Simulation summary

According to DD-r2SCAN, an oxygen divacancy (VO–VO) in monoclinic HfO$_{2}$ (in its lowest form at each charge) (remark: the pair may not be bound; not checked against measurements) has a relaxation volume at charge +2, Fermi level at the top of the valence band of -1.6 Å^3, a ΔV$_{rel}$ (q = +2, E$_{F}$ = E$_{C}$) of 0.9 Å^3, a formation energy shift per percent of tensile biaxial (001) strain, q = +2, at E$_{F}$ = E$_{V}$ of 22 meV/% and a strain derivative of the defect formation energy under uniaxial tension along [100], charge state +2, Fermi level at the VBM of 47 meV/%. According to HSE, oxygen incorporated on the nitrogen sublattice (ON) in cubic BN (net spin 0 μB at charge +1 and 1 μB at charge 0) (remark: one charge is never the lowest (negative U); the carrier changes its orbital on the way; from an extrapolated curve; such barriers missed their lab check, and real ones can be far lower) has a classical electron capture barrier at charge +1 from the configuration coordinate diagram of 0.10 eV and an activation barrier for capture of an electron at charge +1, Marcus model of 0.09 eV. According to r²SCAN, an O atom (bonded to 2 In and 2 Ga; 3.81 Å from the defect) at an O vacancy holding one H (charge +1; as H on metal; the missing O was bonded to 1 In and 2 Ga; nearest metals Ga at 1.7 Å, Ga at 1.9 Å, In at 2.2 Å, Ga at 3.4 Å and In at 3.4 Å) in amorphous oxide with a metal composition of In:Ga:Zn = 1:4:1 (remark: such values missed their lab check; a learned potential made the glass) has a C_Q (e²qQ/h) of ¹⁷O of 2.16 MHz and an asymmetry parameter of the nuclear quadrupole interaction of 0.61. At the LAK level, L12 LuPt$_{3}$ (r2SCAN structure) shows a ballistic conductance per unit area across the (001) plane of 0.701 ×10¹⁵ S/m², a ballistic conductance per unit area across the (110) plane of 0.717 ×10¹⁵ S/m² and a ballistic conductance per unit area across the (111) plane of 0.748 ×10¹⁵ S/m². At the HSE level, Pt3Si (Pnma) (r2SCAN structure, axes c < a < b) shows a ballistic conductance per unit area across the (001) plane of 0.240 ×10¹⁵ S/m², a ballistic conductance per unit area across the (100) plane of 0.223 ×10¹⁵ S/m², a ballistic conductance per unit area across the (010) plane of 0.281 ×10¹⁵ S/m², a ballistic conductance per unit area across the (110) plane of 0.245 ×10¹⁵ S/m², a ballistic conductance per unit area across the (101) plane of 0.235 ×10¹⁵ S/m² and a ballistic conductance per unit area across the (011) plane of 0.254 ×10¹⁵ S/m². According to r2SCAN+rVV10, MeSO3H adsorbed on bare TiN(100) (coverage 0.86 per nm², intact) (remark: at best metastable, as a reacted form is lower in r2SCAN+rVV10) has a surface deformation energy of 0.06 eV, an energy cost of distorting the adsorbate from its free geometry to its adsorbed geometry of 0.05 eV, an interaction energy of adsorbate and substrate frozen in their adsorbed geometries of -1.08 eV and a nonlocal vdW term of the adsorption energy of -0.37 eV. According to ωB97X-D3(BJ), gaseous YF (name: yttrium monofluoride) has a zero-point energy E$_{ZP}$ of 0.039 eV and a harmonic wave number ν̃_harm of 628 1/cm. According to rev-vdW-DF2, the reaction Ru(dmbd)(CO)3(g) + 6 NH3(g) → Ru(s) + 6 HCN(g) + 3 CO(g) + 11 H2(g) (dmbd: 2,3-dimethylbutadiene) (remark: this method missed its lab check, putting depositions too far uphill) has a reaction energy (electronic) of 16.32 eV, a free energy of reaction, ΔG$_{r}$, at 200 °C and a partial pressure of 1 bar for each gas of 5.31 eV, a free energy of reaction, ΔG$_{r}$, at 300 °C and a partial pressure of 1 bar for each gas of 3.57 eV and a free energy of reaction, ΔG$_{r}$, at 400 °C and a partial pressure of 1 bar for each gas of 1.82 eV.